Simulation summary

Compound  Space group  Case  Functional  Result  experiment
RbPt2Ge2  I4/mmm, #139  -  DFT-PBE  total magnetic moment per atom 0.00 μ_B/atom  -
O center in Al8Ga36In4N48 at +1.5% lattice strain  -  -  HSE (32% exact exchange)  energy of formation from the unstrained binaries 37 meV per cation  -
L12 TiIr3  Pm-3m, #221  -  DFT-PBE  D_calc 17.83 g cm⁻³; energy above the lowest-energy combination of other phases -182 meV/atom; atomization energy per atom 7.54 eV atom⁻¹; density of states at the Fermi level 0.73 per eV per atom  -
TaIr3Sn5  P3m1, #156  -  DFT-r2SCAN  total magnetic moment per atom 0.00 μ_B/atom  -
Rb2YbI2Cl2  I4/mmm  (001) surface  r2SCAN+rVV10  specific surface energy 0.14 J/m2  -
CaPb(BO3)2  R-3, #148  -  r2SCAN+rVV10  D_calc 5.26 g cm⁻³; energy above the lowest-energy combination of other phases -8 meV/atom; atomization energy per atom 5.90 eV atom⁻¹  -
cadmium cobaltite (CdCo2O4)  Fd-3m, #227  -  DFT-r2SCAN  total magnetic moment per atom 0.00 μ_B/atom  -
Mg15Os6Sb2H36  P-3m1, #164  -  DFT-r2SCAN  total magnetic moment per atom 0.00 μ_B/atom  -
Ca2RuPd (331) surface  Fm-3m, #225  another cut  r2SCAN+rVV10  specific surface energy 1.31 J/m2  -
H in the Mo matrix with 10 ppm Ti solute at a temperature of 85 °C  -  -  DFT-PBE  trap binding energy 0.206 eV  -
LaAgTe2  P-421m  -  r2SCAN+rVV10  D_calc 6.29 g cm⁻³; energy above the lowest-energy combination of other phases 82 meV/atom; atomization energy per atom 4.23 eV atom⁻¹  -
Li5O2Cl  Imm2, #44  ion: Li, by: vacancy  the learned potential PET-MAD (on structures that it relaxed and DFT didn't)  lithium vacancy migration energy E_m (machine-learning interatomic potential) 0.09 eV; 3D percolation barrier for lithium vacancy hopping, computed with a machine-learning force field (MLFF) 0.52 eV  -
Rh2InGe  Pmmn, #59  -  DFT-PBEsol  total magnetic moment per atom 0.00 μ_B/atom  -
T1-pentamolybdenum trisilicide (100) surface  -  -  r2SCAN+rVV10  WF 4.16 eV  -
chalcopyrite copper aluminum diselenide  -  -  DFT-HSE06  calculated E_g (direct) 2.28 eV; D_calc 4.70 g cm⁻³; energy above the lowest-energy combination of other phases -77 meV/atom  band gap 2.7 eV, density 4.7 g/cm³ (chalcopyrite)
Rh2TiTe4  C2/m  -  r2SCAN+rVV10  V/N 23.3 Å³ per atom  -